{"compound": "Aurivillius-phase SrBi2Ta2O9", "space_group": "Cmc21", "system": "P on O's site, on the 8b site with 1 Ta neighbours at a mean 1.89 Å", "method": "DFT (r2SCAN)", "Bader charge of the P atom (defect charge +7) [e]": 3.89, "Bader charge of the P atom (defect charge -1) [e]": -1.16}
{"compound": "zinc-blende ZnS", "space_group": "F-43m", "system": "P on S's site", "method": "DFT (r2SCAN)", "Bader charge of the P atom (defect charge -1) [e]": -0.94}
{"compound": "clean InSb (110)", "system": "neutral P atom on Sb's site, lateral cell area of 1.80 nm²", "method": "r2SCAN+rVV10", "Bader charge of the P atom (in the top atomic layer) [e]": -0.83, "Bader charge of the P atom (in the second atomic layer) [e]": -0.93, "Bader charge of the P atom (in the third atomic layer) [e]": -0.92, "Bader charge of the P atom (in the fourth atomic layer) [e]": -0.92, "Bader charge of the P atom (in the sixth atomic layer) [e]": -0.92}